First-principles data

formula & space group & system & method & remark & theoretical HOMO-LUMO energy gap ΔE_HL [eV] & net spin magnetisation per cell [Bohr magnetons] & maximum spin magnetic moment on a single atom [Bohr magnetons] \\
\hline
Sb₄Te₃ & R-3m, No. 166 & iron-on-antimony substitution (site 2 of 4), 1-in-32 replacement & HISS & doubtful: the moment doesn't fit the electron count, so bands are partly filled on this k-mesh & 0.000 & 4.5 & 3.649 \\